formula, space group, functional, optical absorption edge at 10 μm⁻¹ (direct transitions only) [eV], 589 nm absorption coefficient due to k-conserving transitions [per μm], "ideal solar cell efficiency η (thickness L = 0.5 μm, direct absorption) [%]"
F6 Ir1 Na1 Tl2, Fm3̄m, r²SCAN shifted to the HSE06 gap with spin–orbit coupling, 5.98, 0.00, 0.7
elpasolite Cs₂KScCl₆, -, r²SCAN+rVV10 shifted to the HSE06 gap, 6.02, 0.00, 0.0
Br6 Rb1 Ta1, F4̄3m, r²SCAN+rVV10 shifted to the HSE06 gap, 3.26, 0.00, 5.7
NaRaTiNbO6, F-43m, r²SCAN shifted to the HSE06 gap, 3.66, 0.00, 2.6
Cs2BaPbF6, Fm-3m, r²SCAN shifted to the HSE06 gap, 6.09, 0.00, 0.0
Cs2 F6 Gd1 Tl1, Fm3̄m, r²SCAN shifted to the HSE06 gap, 6.45, 0.00, 0.0
ordered Cs₀.₂₅Rb₀.₇₅I, Pm3̄m, r²SCAN shifted to the HSE06 gap with spin–orbit coupling, 5.44, 0.00, 0.0
Ba1 Cs6 F8, Fm3̄m, r²SCAN shifted to the HSE06 gap, 8.73, 0.00, 0.0
F2 Hg3 S2, I2₁3, r²SCAN shifted to the HSE06 gap, 4.15, 0.00, 1.4
Sr2GaTaO6, Fm-3m, r²SCAN shifted to the HSE06 gap, 6.23, 0.00, 0.0
Hf3SiO8, P-43m, r²SCAN shifted to the HSE06 gap, 7.23, 0.00, 0.0
Na3Li3Sc2F12, Ia-3d, r²SCAN shifted to the HSE06 gap, 9.63, 0.00, 0.0